- GaInZnO4 (R3m), oxygen-site fluorine, ordered approximation, O position with 1 Ga + 3 Zn in the first coordination shell, net defect charge +1: DFT-HSE06 (remark: its small supercell probably lowers the symmetry) F–Zn distance to the 2 nearest Zn neighbors 2.11 Å, F–Zn stretching force constant for the 2 nearest Zn neighbors 1.7 eV/Å², distance between F and its 3rd closest Zn neighbor 2.11 Å, F–Zn stretching force constant for the 3rd nearest Zn atom 1.5 eV/Å², shortest F–Ga interatomic distance 2.41 Å, k_stretch(F–Ga) for the nearest Ga -1.5 eV/Å²
- a-SiO2 (4.1 OH/nm²), reaction O-H* + Ru(EtCp)2 → O-Ru(EtCp)* + EtCpH (Ru(EtCp)2 = bis(ethylcyclopentadienyl)ruthenium) at a full inhibitor layer of CF3COOH (bound by CF3COOH + OH* → C2O2F3* + H2O; 3.4 per nm²), less one molecule per cell,, 1.45 nm² surface unit cell, gas-phase pressure of 10 Pa: transition-state theory on optB88-vdW//r2SCAN+rVV10 (remark: not checked against measurements; an unconfirmed saddle; one patch of a glass that a learned potential made; the slab has a lower form; with estimated vibrations) Arrhenius activation energy referenced to the adsorbed state at 250 °C 2.46 eV, log10 of the rate constant from the adsorbed state in s⁻¹ at 250 °C -12.7, log10 of the rate constant of the reverse reaction in s⁻¹ at 250 °C 6.5, log10 of the reactive sticking probability at 250 °C -21.0
- gas-phase silylation Pt(CH3)3Cp + SiH4 → Pt(SiH3)(CH3)3 + CpH: ωB97M-V//ωB97X-D3(BJ) κ_Eckart (highest TS, 100 °C) 2.6, κ_Eckart (highest TS, 200 °C) 1.7, κ_Eckart (highest TS, 300 °C) 1.4, κ_Eckart (highest TS, 400 °C) 1.3
- Ru (P63/mmc), Cd on Ru's site at the top of the slip by 1/3[-12-10] on (10-10): RPBE on r2SCAN geometries (remark: not checked against measurements; the reference site may not be converged) ΔE_seg (site adjacent to the fault plane, nearest position, negative = segregation favored) -0.698 eV
- Zn-Mo co-doped wurtzite AlN with 25% Zn and 8.33% Mo on the cation sites, fully relaxed, single Al32Zn12Mo4N48 SQS, single domain: DFT-HSE06 (remark: not checked against measurements) stress-form piezoelectric constant (e33) 1.25 C/m2, stress-form piezoelectric constant (e31) -0.35 C/m2, stress-form piezoelectric constant (e15) -0.22 C/m2, effective piezoelectric stress coefficient e31,f of a clamped film -0.76 C/m2
- bare Co(0001), ordered monolayer of the phosphonic acid C12H27O3P (R-PO(OH)2 → RPO3* + H2, R = dodecyl), 4.76 molecules per nm², 1 per cell: optB88-vdW on rev-vdW-DF2 geometries (remark: not checked against measurements; noisy by about 0.05 eV) substrate workfunction (WF) before SAM deposition 5.24 eV
- interstitial H in amorphous In-Ga-Zn-O with an In:Ga:Zn atomic ratio of 10:1:1, number of atoms: 177, sample index: 4: DD-PBE0 (remark: a learned potential made the glass; not checked against measurements) conduction band minimum minus the (+1/-1) transition level from the lowest formation energy over sites in each charge state (only the hydride included for -1) -0.85 eV, defect level +1/-1 below E_C (positive = below the CBM), with each charge state at its minimum-energy site -0.64 eV
- amorphous phase of In-Ga-Zn-O with 3:1:2 cation stoichiometry, O atom (bonded to 2 In and 1 Ga at 1.84 to 2.18 Å), non-defective cell, melt-quench realization 2: r2SCAN with semicore states (remark: such values missed their lab check; a learned potential made the glass) ¹⁷O quadrupolar coupling constant C_Q 4.49 MHz
- gas-phase reaction WCl5(OiPr) → WCl5 + OiPr: PBE0-D3(BJ) interatomic distance from tungsten to the oxygen atom of the leaving ligand in the reactant 1.801 Å, total Wiberg-Mayer bond order to the leaving ligand 1.18, relaxed bond stiffness (inverse compliance) of the bond being cleaved 503 N/m, sum of Bader atomic charges over the leaving ligand in the reactant -0.31 e, electronic bond dissociation energy without fragment relaxation 408 kJ mol⁻¹
- Mo(110) under a methylated silica monolayer that faces it with 2 metal-bound oxygens and 2 hydroxyl groups per Si8O12 cell, a model of a low-k dielectric: DFT-r2SCAN (remark: not checked against measurements; an idealized interface) energy gained as the hydroxylated monolayer bonds to the metal and releases H2 (positive if favorable) 0.540 J/m²
- first transition state in the aqueous cleavage of the Si-O bond of SiF2-O in the ring SiF2O(SiH2O)3 (a cluster model of SiO2) by HF, 3 further explicit waters, etchant at 1 mol/L, associative path; at this point: Si-F forms and H transfer: B3LYP-D4/C-PCM silicon–oxygen separation along the bond to the leaving group 1.611 Å, modulus of the imaginary frequency ω_i 169 cm⁻¹, length of the forming Si–F bond 2.346 Å, entering group–reaction centre–leaving group angle 79 °
- monoclinic HfO2, hafnium-site cobalt, charge 0, spin 5/2, about C1 symmetry, nucleus: Co with 6 O at 1.85 to 2.14 Å, part of the defect and with the most spin: PBEsol on HSE06 geometries (remark: a lower, rearranged state exists) net spin within the atom's Voronoi cell 3.044 electrons
- gaseous GeH2(OMe)2, name: dimethoxygermane: ωB97M-V//ωB97X-D3(BJ) (remark: the ion is at best metastable) Ge-centred 4p character of the orbital holding the additional electron in the structurally relaxed anion 48 %, O-centred 2p character of the orbital holding the additional electron in the structurally relaxed anion 26 %, Ge-centred 4s character of the orbital holding the additional electron in the structurally relaxed anion 16 %, H-centred 1s character of the orbital holding the additional electron in the structurally relaxed anion 4 %, excess-electron orbital RMS radius (optimised anion) 1.9 Å
- gaseous TiCl3(OtBu)⁻, doublet, anion of: (tert-butoxo)trichlorotitanium: ωB97X-D3(BJ) max. bond angle Cl-Ti-O 118 °
- reaction NbO2(OH)(g) → NbO2(g) + OH(g): B2GP-PLYP-D3(BJ)//ωB97X-D3(BJ) (remark: not checked against measurements) bond dissociation energy at 0 K 4.88 eV
- Sc-doped wurtzite AlN with Sc on 27.1% of cation sites, uniform switching path through layered-hexagonal, (0001) film, ε_biax = +1%, one quasirandom Al35Sc13N48 cell: DFT-r2SCAN P_sp (half the switching charge along c) 110.3 μC/cm2
- 3-atom tin nucleus on clean TiN(111) (Ti-terminated), lowest-energy 2D structure, lying flat: DFT-PBEsol (remark: the slab's magnetism may be an artefact) shortest Sn-Sn distance in the cluster 3.10 Å, nearest-neighbour distance to surface Ti 2.83 Å, net atomic charge summed over the cluster, Bader method -1.64 e, m_s of the cluster (Hirshfeld, net) 0.0 Bohr magnetons, adhesion energy relative to the free cluster frozen in its supported geometry (positive = bound) 8.76 eV
- HBr on Al-terminated Al3Ti(110): r2SCAN+rVV10//rev-vdW-DF2 (remark: the same calculation in rev-vdW-DF2 missed its lab check) ΔE_ads (negative for stable adsorption) -0.26 eV
- hydroxylated rutile SnO2(110), with 4.7 terminal OH and 4.7 bridging OH per nm², reaction OH* + BuSH → SBu* + H2O (BuSH = butanethiol), 1.29 nm² surface unit cell, gas-phase pressure of 10 Pa: transition-state theory on HSE06-D3(BJ)//r2SCAN+rVV10 (remark: not checked against measurements; sensitive to the slab's thickness) Arrhenius activation energy for desorption of the gaseous product at 250 °C 0.45 eV, log10 k in s⁻¹ for the product desorption step at 250 °C 11.2
- gaseous C2H2⁺, doublet, cation of: acetylene: ωB97X-D3(BJ) length of the C–H bond 1.082 Å, C–C separation 1.243 Å
- Ce-substituted Pca2₁ HfO2, 6.25% of cation sites, (111) layer, +2% biaxial strain, one quasi-random Hf30Ce2O64 structure, lowest polarization-inversion path found with no constraint on the path, 32 formula units: r2SCAN+rVV10 (remark: not checked against measurements; the saddle is unconfirmed) energy barrier for polarization reversal 28.3 meV per formula unit
- Ti-substituted Pca2₁ Hf0.5Zr0.5O2, 6.25% of cation sites, in-plane lattice fixed to the polar phase's (111) plane at -3% biaxial strain, most stable orientation of this phase, one Hf15Zr15Ti2O64 special quasirandom structure: HSE06 on r2SCAN+rVV10 geometries (remark: not checked against measurements) calculated energy band gap (counting any defect levels) 4.78 eV
- gas-phase DEA reaction Si(SiCl3)Cl2 + e⁻ → Si(SiCl3)Cl⁻ + Cl: ωB97M-V//ωB97X-D3(BJ) (remark: not checked against measurements) minimum energy thermochemically required for the reaction at 0 K 1.10 eV
- the gas-phase dissociation Fe(CO)4(PH3)⁻ (in loosely held pieces) → Fe(CO)4⁻ + PH3: ωB97M-V//ωB97X-D3(BJ) (remark: not checked against measurements; the double hybrid and the other functionals disagree) fragmentation energy at 0 K 0.13 eV
- Cu(111) (clean surface), reaction [C6H13S]* + Hf(NMe2)4 → NMe2* + [C6H13S]Hf(NMe2)3 (Hf(NMe2)4 = tetrakis(dimethylamido)hafnium) at a full inhibitor layer of hexanethiol (bound by HexSH → C6H13S* + ½ H2; 6.1 per nm²), less one molecule per cell,, cell footprint 1.48 nm²: optB88-vdW//r2SCAN+rVV10 (remark: not checked against measurements; from a constrained structure, not a true saddle) apparent barrier (transition state vs. separated reactants) 5.06 eV, activation barrier relative to the adsorbed state 5.87 eV
- Lu-doped wurtzite GaN with Lu on 16.7% of cation sites, film orientation (0001), -1% biaxial strain, single quasi-random Ga40Lu8N48 supercell, mono-domain: DFT-PBEsol (remark: not checked against measurements) elastic constant C11 298 GPa, elastic constant C12 139 GPa, elastic constant C13 114 GPa, elastic constant C33 299 GPa, elastic constant C44 72 GPa
- a free-standing (001) film of 6 cation layers cut from polar orthorhombic (Pca21) Hf0.5Zr0.5O2, polar axis c, Hf and Zr in alternate planes, in-plane lattice relaxed, with areas as cut, with 1 × (OH⁻ added on the positive face and H⁺ added on the negative face) per 26 Å² cell: r2SCAN+rVV10 (remark: not checked against measurements) average metal–oxygen bond distance for O bonded to 2 cations at the positively poled surface 2.00 Å, avg. Bader charge of O (CN = 2, +P surface) -1.29 e, average metal–oxygen bond distance for O bonded to 4 cations at the positively poled surface 2.21 Å, avg. Bader charge of O (CN = 4, +P surface) -1.36 e, average cation–OH bond length for 2-fold coordinated OH on the positive polar surface 2.23 Å, mean Bader charge on OH bonded to 2 cations at the positive polar face -0.70 e
- Mg-substituted polar orthorhombic HfO2 with Mg on 3.12% of cation sites and 1.56% of the O sites vacant to compensate it, (001) film, -2% biaxial strain, Hf31MgO63 SQS cell, homogeneous polarization switching via the tetragonal phase: r2SCAN+rVV10 volume per cation site at the transition state 32.13 Å^3, calculated energy band gap (at the transition state) 4.76 eV
- freestanding corundum-type Ga2O3 (α phase, R-3c) nanosheet with (11-20) faces and a thickness of 6 cation layers, reference cell for hkl: 5.0 × 5.0 × 13.4 Å, adsorbate loading per face: 2 H2O per 39 Å²: LDA on r2SCAN+rVV10 geometries (remark: not checked against measurements; sensitive to the arrangement of H) absolute difference in E_vac between the top and bottom surfaces 0.00 eV
- an isolated pair of neutral He and Ga atoms, lowest electronic state found, head-on collision, by centre-of-mass energy: scalar-relativistic CCSD(T) (remark: not checked against measurements) distance of closest approach r_0 at E = 1000 eV 0.2272 Å, distance of closest approach r_0 at E = 3000 eV 0.128 Å
- gaseous H2O2, 10 Pa in 100 Pa of N2: unimolecular rate theory on ωB97M(2)//PBE0-D3(BJ) (remark: the same calculation in ωB97M-V missed its lab check on main-group rates; faster routes may be missing) log10 of the upper-bound overall first-order rate of one-step unimolecular decomposition in s⁻¹ at 100 °C -18.0, log10 of the upper-bound overall first-order rate of one-step unimolecular decomposition in s⁻¹ at 200 °C -12.1, log10 of the upper-bound overall first-order rate of one-step unimolecular decomposition in s⁻¹ at 300 °C -8.3, log10 of the upper-bound overall first-order rate of one-step unimolecular decomposition in s⁻¹ at 400 °C -5.6, lower bound on the temperature at which the total one-step unimolecular decomposition rate reaches 0.01 s⁻¹ 610 °C
- gaseous Ti(tBu)Cl3, name: (tert-butyl)trichlorotitanium: ωB97X-D3(BJ) zero-point energy 3.412 eV